Simulation summary

## clean CoSi2(111) with the surface stacking sequence Si/Co/Si, O atom (bonded to C, and to Si of the surface) of intact adsorbed HCOOH, adsorbate coverage of 0.91 per nm²
PBEsol ΔSCF on r2SCAN+rVV10 geometries results
remark: its lab check passed, but had no case like this; at best metastable, as a reacted form is lower
core-level O 1s binding energy (from the Fermi level, calibrated to one measured line): 533.10 eV

## gaseous EtPO3H2⁺, doublet, cation of: ethylphosphonic acid
ωB97X-D3(BJ) results
Hirshfeld charge on the CH3 group: 0.13 e
Hirshfeld charge on the CH2 group: 0.11 e
Hirshfeld charge on the P atom: 0.62 e
Hirshfeld charge on each OH group: 0.09 e
Hirshfeld charge on the O atom that bears no H: -0.05 e
Hirshfeld spin population on the CH3 group: 0.00

## molybdenum (Mo), substitutional cadmium impurity (Cd_Mo)
RPBE results
remark: the same calculation in PBEsol missed its lab check
isotropic principal value of the elastic dipole (positive if it expands the crystal): 5.6 eV

## unsupported w-GaN(0001) film (P6_3mc, 4 cation layers), 2×2 cell, with 1 × (N³⁻ added on the positive face and N³⁻ taken off on the negative face) per 35 Å² cell
r2SCAN+rVV10 results
remark: not checked against measurements
mean bond length of N bound to 3 cations (at the polarization's positive face): 1.99 Å
mean Bader charge of N bound to 3 cations (at the polarization's positive face): -1.36 e
mean bond length of N bound to 4 cations (at the polarization's positive face): 1.97 Å
mean Bader charge of N bound to 4 cations (at the polarization's positive face): -1.58 e

## single Ir atom adsorbed on W(110)
RPBE results
remark: the same calculation in r2SCAN+rVV10 missed its lab check on barriers
hopping diffusion barrier in the easiest direction: 0.829 eV

## calcium-doped HfO2 in the polar Pca2_1 phase, Ca on 3.12% of cation sites with compensating V_O on 1.56% of O sites, epitaxially strained to the (001) plane of the polar phase at -2% biaxial strain, in its own lowest-energy orientation, single Hf31CaO63 SQS
r2SCAN+rVV10 results
remark: not checked against measurements
energy relative to the polar Pca21 film: -25.2 meV per formula unit

## single gas-phase pair of neutral Tc and Cs atoms, energies in the center-of-mass system, collision at zero impact parameter, lowest state found
scalar-relativistic Hartree-Fock results
remark: not checked against measurements
distance of closest approach (at 3000 eV): 0.517 Å

## aqueous cleavage of the Si-O bond of Si(OSi(OH)3)F2-OSi(OH)3 (a cluster model of SiO2) by HF with H3O⁺, associative mechanism, 3 additional explicit waters, preformed etchant complex at 1 mol/L
PBE0-D3(BJ)/SMD//B3LYP-D4 results
remark: this method missed its lab check; in ωB97M-V/SMD it lies below a neighboring minimum, so is no barrier from that side
Gibbs energy of the second transition state relative to the separated reactants (H transfer, 25 °C): 36.6 kJ/mol
Gibbs energy of the third transition state relative to the separated reactants (Si-O breaks, 25 °C): 38.5 kJ/mol

## Ru(0001)-(2×2) with 0.25 ML of O in hcp sites, surface Ru atom (bonded to 9 Ru, and to O of the adsorbate; 1.2 Å below the adsorbate-free surface's top heavy atom) beside intact adsorbed EtOH, adsorbate coverage of 0.99 per nm²
r2SCAN on r2SCAN+rVV10 geometries results
Bader charge of Ru (ground state): 0.15 e
Bader charge of Ru (with the core hole, counting its charge): -0.14 e

## (CH3)3CNH2 on the Al-terminated (110) surface of Al3Ta
detailed balance with unit sticking on optB88-vdW//rev-vdW-DF2 results
remark: the same calculation in rev-vdW-DF2 missed its lab check on binding energies
log10 of the desorption rate constant in s⁻¹ (200 °C): 5.1
log10 of the desorption rate constant in s⁻¹ (300 °C): 7.1
log10 of the desorption rate constant in s⁻¹ (400 °C): 8.6

## MoCl2 + O⁺ + 2e⁻ channel in the electron ionization of gas-phase MoOCl2
B2GP-PLYP-D3(BJ)//ωB97X-D3(BJ) results
remark: not checked against measurements
thermochemical threshold energy at 0 K: 20.54 eV

## Si(110) surface with each topmost Si atom bonded to one H atom, etch step (*Si)SiF3 + HF(g) + HF(g) → *SiH + HF(g) + SiF4(g) (HF breaking the last Si-Si back bond, with a second HF as the proton's relay; once the site has reacted with 2 HF), cell area 1.25 nm²
rev-vdW-DF2//r2SCAN+rVV10 results
remark: r2SCAN+rVV10 missed its lab check on barriers
activation barrier (from the adsorbed state): 1.84 eV
transition-state energy (relative to the separated reactants): 1.25 eV

## the gas-phase dissociative electron attachment e⁻ + CFClI2 → CFClI⁻ + I
r2SCAN-D4//ωB97X-D3(BJ) results
remark: not checked against measurements
thermochemical threshold energy at 0 K: -0.60 eV

## amorphous TiO2 surface with an OH density of 4.1 nm⁻², reaction C5H7O2* + H2 → Hacac + H* at a full inhibitor layer of acetylacetone (enol) (bound by Hacac + OH* → C5H7O2* + H2O; 2.0 per nm²), surface cell area 1.46 nm²
r2SCAN+rVV10 results
remark: one patch of a glass that a learned potential made
length of the new H-Ti bond in the product: 1.72 Å

## titanium monosilicide (TiSi) (Pnma, No. 62), randomly distributed substitutional Ti on Si sites, Si-site fraction 6%, overall site fraction 3.1/100
GGA-PBEsol results
remark: run without spin, though such a defect may be magnetic
density of states at the Fermi level: 0.53 states/(eV atom)

## GeO2 on Ge(111), Ge atom (bonded to 3 O at 1.74 to 1.76 Å and 1 Ge at 2.48 Å; 1.6 Å into the amorphous GeO2 from the interface) in a stack
PBEsol ΔSCF on HSE06 geometries results
remark: atoms' shifts narrowly missed their lab check; one small model of the interface; includes this model's interface dipole
core-level Ge 2p binding-energy shift (relative to the mean line inside the Ge): 1.15 eV
initial-state part of the Ge 2p shift (relative to the mean line inside the Ge): 0.11 eV
final-state (screening) part of the Ge 2p shift (relative to the mean line inside the Ge): 1.04 eV

## reaction FeF2(CO)2(g) → FeF2(CO)(g) + CO(g)
ωB97M-V//ωB97X-D3(BJ) results
remark: not checked against measurements
bond dissociation energy at 0 K: 0.44 eV

## interstitial F at the coincidence interface of RuAl(110) with N-terminated TiN(111), A = 1.64 nm² per solute, coincidence lattice of 13:21 surface meshes, azimuthal rotation 11.3°, TiN strained by 1.7% and -1.2%
RPBE results
remark: not checked against measurements; an idealized interface, with no sites tried inside the TiN; a lower, rearranged form isn't counted
segregation energy from an interstitial site in bulk RuAl (negative if bound) (most stable site): -1.62 eV

## indium arsenide (InAs), silicon dopant on an arsenic site (Si_As), q = -1, n_def = 1 × 10²⁰ cm⁻³, no scattering by free carriers
r2SCAN + T-matrix and Boltzmann transport results
remark: this method missed its lab check on dopants that give free carriers; the defect's scattering is probably a little low; the host's gap nearly or wholly closes in this functional
mean phonon-defect scattering rate (0.5 THz): 0.015 ns⁻¹
mean phonon-defect scattering rate (1 THz): 0.42 ns⁻¹
mean phonon-defect scattering rate (1.5 THz): 14 ns⁻¹
mean phonon-defect scattering rate (2 THz): 11 ns⁻¹

## SiHMe3 adsorbed on bare Pt(111), associative (non-dissociative) adsorption at 0.94 nm⁻²
rev-vdW-DF2 results
remark: the same calculation in r2SCAN+rVV10 missed its lab check; at best metastable, as a reacted form is lower in r2SCAN+rVV10
adsorption energy (negative if bound): -0.51 eV

## a-Si3N4 with 4.3 NH2/nm² and 4.3 NH/nm², reaction N-H* + MoO2Cl2 → N-MoO2Cl* + HCl at a full inhibitor layer of 1,2-ethanedithiol (bound by ethanedithiol + NH2* → C2H5S2* + NH3; 3.4 per nm²), surface cell area 1.16 nm²
ωB97M-V//r2SCAN+rVV10 results
remark: not checked against measurements; its edge-sharing tetrahedra may be unusually reactive; one patch of a glass that a learned potential made; the reference layer relaxed to a lower form; the slab has a lower form
transition-state energy (relative to the separated reactants): 0.80 eV
activation barrier (from the adsorbed state): 1.56 eV
reaction energy (from the separated reactants to the adsorbed products): 0.45 eV
reaction energy (from the separated reactants to the separated products): 0.42 eV

## an extra Al atom in hydrogenated amorphous silicon carbide (SiC:H) with 42% H, charge 0, mean over cells' lowest sites
HSE06 on r2SCAN geometries results
remark: not checked against measurements; the glass is a bond-switching model
solution energy (against a free Al atom): -1.98 eV

## a-InGaZnO (In:Ga:Zn = 5:1:3), O atom (bonded to 3 In at 1.99 to 2.11 Å), non-defective cell, melt-quench realization 4
r²SCAN results
remark: such values missed their lab check; a learned potential made the glass
quadrupole coupling C_Q of ¹⁷O: -4.00 MHz
field-gradient asymmetry η: 0.74

## amorphous Ga-Zn mixed oxide with a molar Ga-to-Zn ratio of 1:1, O atom (bonded to 2 Ga and 1 Zn; 2.99 Å from the defect) at interstitial H (charge -1; as a hydroxyl; nearest metals Ga at 2.5 Å, Ga at 2.5 Å, Zn at 2.5 Å, Zn at 2.6 Å and Zn at 2.8 Å)
r²SCAN results
remark: such values missed their lab check; a learned potential made the glass; metals trap two of the electrons, and in HSE06 such forms are almost never as stable as charge +1
quadrupole coupling C_Q of ¹⁷O: 6.42 MHz
field-gradient asymmetry η: 0.48